Simulation summary

triclinic InWO₄ (No. 2) / r²SCAN / heat of formation: -2.0 eV/atom
monoclinic Gd₂Mo₄O₁₅ (No. 14), gap: own, wavelength: 589, thickness: 30 / r2SCAN+U with independent particles and r2SCAN+U's gap, at long wavelengths / independent-particle refractive index in the long-wavelength limit: 2.09 / independent-particle birefringence Δn in the long-wavelength limit: 0.066
Zr4CN3 (R-3m) / r2SCAN with the coupling to phonons / r2SCAN electronic specific heat coefficient γ, including any spin-orbit correction: 9.15 mJ/(mol K²)
SnTe3 (P21/m), (10-1) surface / r2SCAN+rVV10 / work function: 4.1 eV
(210) orthorhombic SmPdGe surface (No. 62) / r²SCAN / surface energy per unit area: 1.3 J/m^2
(100) cubic Nb₆AlSb surface (No. 200) / r²SCAN / surface energy per unit area: 2.1 J/m^2
cubic SrTiO₃ (No. 221) / an optimally tuned hybrid (PBE-based) / optimally tuned αSR: 22.2 % / Wannier function spread (tuning orbital): 1.25 Å²
LiSrAs (Pnma) / HSE06 / computed direct band gap: 1.68 eV / computed band gap with SOC: 1.61 eV
monoclinic BaSn(PO₄)₂ (No. 12) / r2SCAN+rVV10 / heat of formation: -2.6 eV/atom
tetragonal CH₂ON₄ (No. 92) / r2SCAN+rVV10 / shear elastic modulus: 7 GPa / elastic modulus (E): 18 GPa
TiPN3 (C2/c) / r2SCAN, without spin-orbit coupling, over all directions / electron effective mass: 1.20 m_0
(101̄3) hexagonal Y₄SnN₃ surface (No. 194) / r²SCAN (remark: perhaps lowered by a distortion) / surface energy per unit area: 1.5 J/m^2